{"compound": "K2PdC4", "space_group": "P-3m1", "method": "DFT-r2SCAN", "magnetization M [μB/atom]": 0.00}
{"compound": "PbLu2Se4", "space_group": "Cmmm", "method": "r²SCAN+rVV10", "magnetization M [μB/atom]": 0.00}
{"compound": "Rb2GeBr6", "space_group": "Fm-3m", "method": "DFT-PBE", "magnetization M [μB/atom]": 0.00}
{"compound": "La3Ti2N5I2", "space_group": "I4/mmm", "method": "DFT-r2SCAN", "magnetization M [μB/atom]": 0.00}